formula & space group & theory & formation energy [eV/atom] \\
\hline
Mg$_6$PdPt & P-6m2 & r2SCAN & -0.50 \\
LaScZr & P-6m2 & r2SCAN & 0.20 \\